First-principles data

gas-phase reaction SiCl3(NiPr2) → SiHCl3 + iPrN=CMe2; transition-state theory on PBE0-D3(BJ) (remark: not checked against measurements); decadic logarithm of k∞ in s⁻¹ at a temperature of 200 °C -16.2; decadic logarithm of k∞ in s⁻¹ at a temperature of 300 °C -11.0; decadic logarithm of k∞ in s⁻¹ at a temperature of 400 °C -7.4
SiO2(101) (α-cristobalite) with a surface hydroxyl density of 4.9 nm⁻² in the form of single silanols, etch step (*O)2ZrF2 + HF(g) → (*O)ZrF3···*OH (HF adding across the Zr-O back bond; once the site has reacted with 1 HF; Zr in place of the reacting Si atom; the site also has a dative bond to *OH), cell area 1.63 nm²; transition-state theory on RPBE//r2SCAN+rVV10 (remark: r2SCAN+rVV10 missed its lab check on barriers); log10(rate/s⁻¹) per free site, from the gas at 1 Torr and 600 °C 2.7
Ir_4 on monolayer h-BN, before reaction with the surface; r2SCAN+rVV10 (remark: this method missed its lab check; the flat form may be barely stable, or a saddle; the flat form isn't level); energy of the heaped or upright form less the flat-lying form -0.94 eV
the gas-phase dissociation TeO2(OH)2 → TeO(OH)2 + O; PBE0-D3(BJ)//ωB97X-D3(BJ) (remark: not checked against measurements); bond dissociation energy (BDE) at 0 K 2.04 eV
PH3 adsorbed on Ni/Si-terminated NiSi(010) (axes b < a < c); rev-vdW-DF2; ZPE change on adsorption 0.09 eV; net adsorbate charge (Bader partitioning of the electron density) 0.11 e; work function change upon adsorption at one adsorbate per 1.16 nm² -0.50 eV; maximum harmonic vibrational wavenumber of the adsorbate 2335 cm⁻¹
an isolated pair of neutral Ge and Pt atoms, lowest electronic state found, classical scattering by the repulsive part of the potential, by centre-of-mass energy; scalar-relativistic r2SCAN (remark: not checked against measurements); transport cross-section σtr at E = 100 eV 4.63 Å²; transport cross-section σtr at E = 300 eV 3.06 Å²; transport cross-section σtr at E = 1000 eV 1.73 Å²; transport cross-section σtr at E = 3000 eV 0.969 Å²
adsorbate-free Co (0001) facet, C atom (in C5O5W; bonded to O and W, and to 3 Co of the surface) of reacted W(CO)6 (split into C5O5W (on Co) and CO (on Co)), surface coverage 1.19 nm⁻²; r2SCAN ΔSCF on r2SCAN+rVV10 geometries (remark: its lab check passed, but had no case like this; other products may be lower); carbon 1s electron binding energy below the Fermi level after calibration against a single experimental peak 285.23 eV
alpha-AlF3 (01-12), 5-fold coordinated site, reaction Al* + F* + Zn(C2H5)2(g) → Al(C2H5)* + ZnF(C2H5)(g) at a top Al atom (originally bonded to 5 F), cell area 1.92 nm²; r2SCAN+rVV10 (remark: not checked against measurements; a state may be metastable); reaction energy of the ligand's uptake 1.30 eV
MgO [Fm-3m], N on O's site next to interstitial H, in its lowest form at each charge; HSE06 (remark: not checked against measurements); ΔE^f (q = 0, hydrostatic, ΔV/V0 = -1.5%) 83 meV; ΔE^f (q = 0, hydrostatic, ΔV/V0 = +1.5%) -81 meV; strain-induced change in formation energy of the defect in charge state 0, most favourable orientation, (001) biaxial strain of -2% 153 meV; strain-induced change in formation energy of the defect in charge state 0, most favourable orientation, (001) biaxial strain of +2% -147 meV; formation enthalpy change of the defect in charge state 0 with uniaxial loading along [110] to -1% strain, preferred orientation 18 meV; formation enthalpy change of the defect in charge state 0 with uniaxial loading along [110] to +1% strain, preferred orientation -55 meV
A-La2O3, vacancy–nitrogen complex (V_La–N_O), charge +1, spin 1/2, on the O site with 4 La at a mean 2.39 Å, about C1 symmetry, nucleus: La with 7 O at 2.35 to 2.61 Å and 1 N at 2.96 Å, 2.96 Å from the atom with the most spin; HSE06 (remark: the isotropic part lacks core polarization); isotropic HFCC for lanthanum-139 25.4 MHz; axial component T of the ¹³⁹La A-tensor (A∥ = a_iso + 2T) 1.71 MHz
aqueous etch step in which H2O, aided by the H2PO4⁻ ion, breaks the Si-O bond of the SiO2 model cluster Si(OH)2F-OSiH3, 3 additional explicit H₂O, etchant at 1 mol L⁻¹, associative reaction path; B3LYP-D4/C-PCM (remark: this method missed its lab check); Gibbs free energy increase at 25 °C between the two points that define the ωB97M-V barrier 56.9 kJ/mol
gaseous Se(iPr)⁺, triplet, cation of: isopropylselenium; ωB97X-D3(BJ); charge on the Se atom from Hirshfeld population analysis (HPA) 0.67 e; isopropyl Hirshfeld charge 0.33 e; Hirshfeld spin population ρ_spin(Se) 1.79; Hirshfeld spin population on the isopropyl ligand 0.21
amorphous gallium zinc oxide with an atomic Ga:Zn ratio of 1:1, O atom (bonded to 2 Ga and 1 Zn; 2.86 Å from the defect) at interstitial H (charge +1; as a hydroxyl; nearest metals Ga at 2.4 Å, Ga at 2.5 Å, Ga at 2.5 Å, Zn at 2.6 Å and Zn at 2.7 Å); r2SCAN (remark: such values missed their lab check; a learned potential made the glass); ¹⁷O quadrupolar coupling constant C_Q 5.57 MHz; quadrupolar asymmetry parameter ηQ 0.72
amorphous InGaZnO4 of low density (4.75 g/cm³), Zn atom (neighbours O at 1.90, 1.93 and 1.94 Å; H at 1.76 Å; nearest metal Zn at 2.92 Å; 1.76 Å from the defect) at interstitial H (charge 0; as H on metal; nearest metals Zn at 1.8 Å, Zn at 1.8 Å, In at 2.7 Å, Ga at 2.9 Å and In at 3.1 Å); HSE06 on r2SCAN geometries (remark: a learned potential made the glass; the structure isn't a minimum in HSE06; the isotropic part lacks core polarization; this form is never the stable one in HSE06); isotropic part of the ⁶⁷Zn hyperfine interaction -9.6 MHz; principal ⁶⁷Zn hyperfine coupling constant of smallest magnitude 6.8 MHz; principal ⁶⁷Zn hyperfine coupling constant of intermediate magnitude -13.2 MHz; ⁶⁷Zn hyperfine principal value (largest in magnitude) -22.6 MHz
diamond cubic Si, lithium–zinc complex (Li_i–Zn_Si), charge -1, atom: Zn with 4 Si at 2.30 to 2.40 Å and 1 Li at 2.33 Å, part of the defect; PBEsol ΔSCF on r2SCAN geometries (remark: such values missed their lab check, which had only other elements; one k-point can split like atoms by about 0.3 eV); Zn 2p binding energy minus that of zinc substituting for silicon in charge state -2 0.53 eV
gas-phase ion-pair formation e⁻ + SeMeBr → SeMe⁺ + Br⁻ + e⁻; CCSD(T)//ωB97X-D3(BJ) (remark: not checked against measurements); thermodynamic threshold energy at 0 K 7.74 eV
the gas-phase dissociation VBr3 → VBr2 + Br; ωB97M-V//ωB97X-D3(BJ) (remark: not checked against measurements); bond dissociation energy (BDE) at 0 K 2.64 eV
Hf-doped β-Ga2O3 (C2/m, 2.5% of Ga sites substituted, 9.5×10²⁰ cm⁻³), periodic supercell, dopant charge state q = 0, site next to 6 O, undoped r2SCAN cell parameters, SOC not included; TASK on r2SCAN geometries (remark: not checked against measurements); average energy of the resonant Hf d level in the conduction band (VBM = 0) 6.70 eV; E_min − E_VBM for the Hf d level in the conduction band 6.27 eV; upper edge of the Hf d level in the conduction band relative to the VBM 7.10 eV; electron filling of the hafnium d level resonant with the conduction band 0.0 %; dopant (Hf) contribution to the Hf d level within the conduction band (CB) 52 %
sapphire (Al2O3), nitrogen–carbon complex (N_O–C_O), defect charge of +3; r2SCAN; Bader charge on a single Al atom at 1.9 Å from the defect centre 2.48 e; Bader charge on a single O atom at 1.9 Å from the defect centre -1.41 e; 2-atom average of the Al net atomic charge (Bader) at 2.4 Å from the defect center 2.48 e; Bader charge on a single O atom at 2.4 Å from the defect centre -1.65 e; 2-atom average of the O net atomic charge (Bader) at 2.5 Å from the defect center -1.67 e; 2-atom average of the Al net atomic charge (Bader) at 2.6 Å from the defect center 2.50 e
Ru solute at the Σ19 (116)/[1-10] symmetrical tilt grain boundary of bcc Mo, A = 0.61 nm² per solute; r2SCAN (remark: not checked against measurements); surface segregation energy from a substitutional site in bulk Mo, solute at its most stable site on either fracture surface (negative if bound) -1.15 eV
clean C54-TiSi2(001), reaction BuPO3H2 → O2P(OH)Bu* + H* (by O-H scission; BuPO3H2 = butylphosphonic acid), supercell area 1.57 nm², p_gas = 10 Pa; transition-state theory on optB88-vdW//r2SCAN+rVV10 (remark: r2SCAN+rVV10 missed its lab check on sticking probabilities; other bonds change too; the slab has a lower form); log10(k_rev/s⁻¹) at 250 °C 7.7
CHNC(CH3)NC/Ni(111); rev-vdW-DF2; net adsorbate charge (Bader partitioning of the electron density) -0.74 e; work function change upon adsorption at one adsorbate per 0.85 nm² -0.89 eV; maximum harmonic vibrational wavenumber of the adsorbate 3064 cm⁻¹
Se-doped wurtzite ZnO (8.33% anion substitution), supercell of Zn48O44Se4, σij = 0 for all components; LDA (remark: not checked against measurements); lattice parameter a 3.244 Å; c-axis length 5.248 Å
gaseous BHI2⁻, doublet, anion of: diiodoborane; ωB97X-D3(BJ); charge on the B atom from Hirshfeld population analysis (HPA) -0.23 e; charge on the H atom from Hirshfeld population analysis (HPA) -0.12 e; Hirshfeld atomic charge of each I -0.33 e; Hirshfeld spin population ρ_spin(B) 0.69; Hirshfeld spin population ρ_spin(H) 0.05; Hirshfeld spin population ρ_spin of each I 0.13